Computed values

crystal & symmetry & theory & remark & ΔE_mix vs. C2/m CuNiO₂ and C2/m AgNiO₂ [meV/atom] \\
\hline
Cu2AgNi3O6 & C2/m & DFT-PBEsol & doubtful: the cell and its end members may not have kept one structure & 46.23 \\